Formula; Theory; Density [g/cm³]; Mean distance to the nearest neighbour [Å]; Lattice constant a [Å]; Mean distance from the K site to its 6 nearest neighbours [Å]; experiment
rock-salt KCl; PBEsol; 2.031; 3.124; 6.247; 3.124; density 1.99 g/cm³ (sylvite, specific gravity), a = 6.283 Å (rock salt)